{"formula": "third transition state in the aqueous cleavage of the Si-O bond of SiF3-OTi(OH)3 (a cluster model of a silicate of Ti) by H3PO4", "case": "3 further explicit waters, etchant at 1 mol/L, associative path; at this point: Si-O breaks", "xc": "ωB97M-V/SMD//B3LYP-D4", "remark": "the vibrations don't confirm a saddle", "Wiberg bond index (WBI) for the Si-O bond to the departing group": 0.13, "intrinsic atomic orbital partial charge on the central silicon atom [e]": 2.11, "leaving-oxygen IAO charge [e]": -0.74}
{"formula": "the first transition state in the aqueous cleavage of the Si-O bond of Si(OH)3-OH by F⁻", "case": "6 further explicit waters, etchant at 1 mol/L, associative path; at this point: Si-F forms", "xc": "ωB97M-V/SMD//B3LYP-D4", "Wiberg bond index (WBI) for the Si-O bond to the departing group": 0.73, "intrinsic atomic orbital partial charge on the central silicon atom [e]": 1.90, "leaving-oxygen IAO charge [e]": -0.92, "bond order (Wiberg) of the nascent Si–F bond": 0.21}
{"formula": "second TS in the H3O⁺-mediated acidic hydrolysis of the Si-O linkage of Si(OH)2F-OSi(OH)3, a SiO2 cluster, in water", "case": "2 further explicit waters, etchant at 1 mol/L, associative path; at this point: H transfer", "xc": "ωB97M-V/SMD//B3LYP-D4", "Wiberg bond index (WBI) for the Si-O bond to the departing group": 0.44, "intrinsic atomic orbital partial charge on the central silicon atom [e]": 1.96, "leaving-oxygen IAO charge [e]": -0.90}
{"formula": "SiF3-OSi(OH)3 + H2O (aq), TS3 of Si-O cleavage, SiO2 cluster model", "case": "1 further explicit water, in pure water, associative path; at this point: H transfer", "xc": "ωB97M-V/SMD//B3LYP-D4", "remark": "the vibrations don't confirm a saddle", "Wiberg bond index (WBI) for the Si-O bond to the departing group": 0.49, "intrinsic atomic orbital partial charge on the central silicon atom [e]": 2.02, "leaving-oxygen IAO charge [e]": -0.97}